DFT results

| Crystal | Symmetry | Case | Functional | Result |
|---|---|---|---|---|
| α-SrSiO3 | C2/c | Nb substituting for Si (site 2 of 2), 1 in 6 | r²SCAN | calculated widest band gap in the vicinity of the Fermi level 3.138 eV; calculated HOMO-LUMO gap 1.496 eV |
| Y3BiTe2(010) | C2/m | 13.0 Å thick film | HSE | electronic DOS in a window of about ±0.2 eV centered on the Fermi energy 0.543 states/eV per atom |
| Bi2Sb2SeTe5 | C2/m | Mn_{Bi} defect, 1 of 6 replaced | r²SCAN+rVV10 | energy of substitution -0.16 eV |
| ZrNb2WN4 | P3m1 | - | r²SCAN | electronic DOS in a window of about ±0.2 eV centered on the Fermi energy 0.385 states/eV per atom |
| MgIn6Sn2(11-20) | P-3m1 | 10.3 Å thick film | optB88-vdW | work function Φ 3.70 eV |
| Zr2Ti2VN5(110) | I4mm | 4.4 Å thick film | GGA-PBEsol | work function Φ 2.64 eV |
| rutile RuO2 | - | Co_{Ru} defect, doped with 12.5% cobalt | HSE | electronic DOS in a window of about ±0.4 eV centered on the Fermi energy 0.238 states/eV per atom |
| A15 V3Sb | Pm-3n | Sn_{Sb} defect, 1 of 8 replaced | GGA-PBEsol | electronic DOS in a window of about ±0.4 eV centered on the Fermi energy 0.943 states/eV per atom |